crystal; symmetry; system; theory; result
Cu2ZnSnO4 (copper zinc tin oxide); P-1, No. 2; ordered, space group P-1; DFT (PBEsol); computed energy band gap 0.42 eV
SnGeSi10; P3m1; -; SevenNet-0 (machine-learned potential); "VRH shear modulus G 36.50 GPa; Young's modulus E in the Hill approximation 94.44 GPa; elastic constant C11 131.6 GPa; elastic constant C12 53.38 GPa; elastic constant C13 48.69 GPa; elastic constant C33 122.5 GPa"
SrSc2S3O; Cmc21; +0.75% biaxial strain in the (001) plane; DD-RSH-CAM; computed energy band gap 2.42 eV
ordered InAs0.5Sb0.5; Ima2, No. 46; -; PET-OMat-S (machine-learned potential); ΔE relative to the R3m configuration -1.893 meV per atom